{"compound": "Cs4PtPd", "space_group": "No. 166", "method": "DFT (PBE)", "remark": "doubtful", "hole effective mass (harmonic mean over directions) [m₀]": 2.835}
{"compound": "BaAlBO3F2", "space_group": "P-62c", "system": "+1.5% uniaxial strain along [0001]", "method": "DFT (PBEsol)", "remark": "doubtful", "hole effective mass (harmonic mean over directions) [m₀]": 4.107}
{"compound": "ordered Ge0.2Si0.8C", "space_group": "No. 160", "system": "(0001) plane strained biaxially by +1.5%", "method": "DFT (PBE)", "hole effective mass (harmonic mean over directions) [m₀]": 0.636, "strain energy [meV atom⁻¹]": 8.046, "average in-plane stress (tensile positive) [GPa]": 7.788}
{"compound": "ordered Ga0.2Al0.8As", "space_group": "No. 44", "method": "DFT (PBEsol)", "hole effective mass (harmonic mean over directions) [m₀]": 0.203}
{"compound": "PbSnTi2O6", "space_group": "P4/mmm", "method": "revPBE", "hole effective mass (harmonic mean over directions) [m₀]": 0.427}
{"compound": "BaPbSn2O6", "space_group": "No. 107", "method": "DFT (PBEsol)", "remark": "doubtful", "hole effective mass (harmonic mean over directions) [m₀]": 1.184}
{"compound": "barium nitridoborate", "space_group": "No. 19", "system": "(001) plane strained biaxially by +2.4%", "method": "DFT (PBEsol)", "remark": "doubtful", "hole effective mass (harmonic mean over directions) [m₀]": 4.801, "strain energy [meV atom⁻¹]": 5.883}
{"compound": "Sr2HgB2O6", "space_group": "R-3m", "system": "-2% biaxial strain in the (0001) plane", "method": "DFT (PBE)", "remark": "doubtful", "hole effective mass (harmonic mean over directions) [m₀]": 1.277}
{"compound": "LaSiGeTaO8", "space_group": "I-4m2", "system": "+0.75% biaxial strain in the (100) plane", "method": "AM05", "hole effective mass (harmonic mean over directions) [m₀]": 0.945}
{"compound": "BaCdAsF", "space_group": "P4/nmm", "system": "+3% uniaxial strain along [001], other dimensions held", "method": "DFT (LDA)", "hole effective mass (harmonic mean over directions) [m₀]": 0.319}
{"compound": "CsBiF4", "space_group": "No. 166", "system": "3 GPa", "method": "DFT (r2SCAN)", "hole effective mass (harmonic mean over directions) [m₀]": 1.780}
{"compound": "WMoS2Se2", "system": "two-dimensional structure, both in-plane lattice constants changed by +2.25%", "method": "DFT (PBEsol)", "hole effective mass (harmonic mean over directions) [m₀]": 3.012, "strain energy [meV atom⁻¹]": 14.49, "mean in-plane stress (σxx + σyy)/2 (negative in compression) [N/m]": 3.333}
{"compound": "defect chalcopyrite zinc gallium sulfide", "method": "DFT (r2SCAN)", "hole effective mass (harmonic mean over directions) [m₀]": 0.489}
{"compound": "ordered GaSe0.5S0.5", "system": "two-dimensional structure", "method": "DFT (LDA)", "hole effective mass (harmonic mean over directions) [m₀]": 3.817}
{"compound": "SnS2", "space_group": "I4/m", "system": "+0.75% uniaxial strain along [001]", "method": "DFT (PBEsol)", "remark": "doubtful: the gap is so narrow that the bands may be inverted", "hole effective mass (harmonic mean over directions) [m₀]": 0.721}
{"compound": "ZnSn3O4", "space_group": "No. 25", "method": "PBE+D3(BJ)", "hole effective mass (harmonic mean over directions) [m₀]": 0.678}
{"compound": "cubic perovskite caesium lead chloride", "expt.": "shear modulus 5.67 GPa (cubic perovskite, 323 K, Hill average of single-crystal constants, pulse ultrasonic elastic constants)", "method": "MS2", "hole effective mass (harmonic mean over directions) [m₀]": 0.205, "Voigt–Reuss–Hill shear modulus [GPa]": 10.35, "Young's modulus (Voigt–Reuss–Hill average) [GPa]": 27.26, "single-crystal elastic constant C11 [GPa]": 57.11, "single-crystal elastic constant C12 [GPa]": 8.64}
{"compound": "Sn2GeSi5", "space_group": "Cmm2", "method": "DFT (r2SCAN)", "hole effective mass (harmonic mean over directions) [m₀]": 0.149}
{"compound": "alpha-trisilicon tetranitride", "system": "-1% uniaxial strain parallel to [0001]", "method": "DFT (PBEsol)", "remark": "doubtful", "hole effective mass (harmonic mean over directions) [m₀]": 1.320}
{"compound": "HfZr2TiO8", "space_group": "No. 6", "method": "DFT (PBEsol)", "remark": "doubtful", "hole effective mass (harmonic mean over directions) [m₀]": 1.570}
{"compound": "ordered Sc0.875In0.125N", "space_group": "No. 12", "method": "DFT (PBE)", "hole effective mass (harmonic mean over directions) [m₀]": 0.376}
{"compound": "SnGeBi4S8", "space_group": "C2/m", "method": "GLLB-SC", "remark": "doubtful", "hole effective mass (harmonic mean over directions) [m₀]": 0.551}
{"compound": "Sr2HfZrO6", "space_group": "No. 38", "method": "DFT (PBEsol)", "remark": "doubtful", "hole effective mass (harmonic mean over directions) [m₀]": 1.314}
{"compound": "MgPbSSe", "space_group": "R3m", "method": "rSCAN", "hole effective mass (harmonic mean over directions) [m₀]": 0.319}
{"compound": "GeZrO3", "space_group": "No. 38", "method": "DFT (r2SCAN)", "hole effective mass (harmonic mean over directions) [m₀]": 0.845}
{"compound": "HfZr2SiO8", "space_group": "Pmm2", "method": "r2SCAN+rVV10", "hole effective mass (harmonic mean over directions) [m₀]": 1.422}
{"compound": "SnPtS2Se2", "system": "two-dimensional structure, +0.5% in-plane uniaxial strain perpendicular to the shortest lattice vector", "method": "DFT (PBEsol)", "hole effective mass (harmonic mean over directions) [m₀]": 0.390, "strain energy [meV atom⁻¹]": 0.177, "in-plane uniaxial stress (+ tensile, − compressive) [N/m]": 0.366}
{"compound": "aluminum orthoniobate", "space_group": "No. 13", "method": "PW91", "remark": "doubtful", "hole effective mass (harmonic mean over directions) [m₀]": 2.285}
{"compound": "Fe2GeS2Se", "space_group": "Pc", "system": "-2.4% uniaxial strain along [001], other dimensions held", "method": "GLLB-SC", "hole effective mass (harmonic mean over directions) [m₀]": 0.538}
{"compound": "Sc4In2GaAlN8", "space_group": "No. 8", "method": "DFT (PBEsol)", "remark": "doubtful", "hole effective mass (harmonic mean over directions) [m₀]": 0.484}
{"compound": "BaGa2ZrO6", "space_group": "No. 155", "method": "DFT (PBEsol)", "hole effective mass (harmonic mean over directions) [m₀]": 1.282}
{"compound": "In2GaAlO6", "space_group": "P-6m2", "system": "-1.6% uniaxial strain along [0001]", "method": "DFT (LDA)", "remark": "doubtful", "hole effective mass (harmonic mean over directions) [m₀]": 1.727}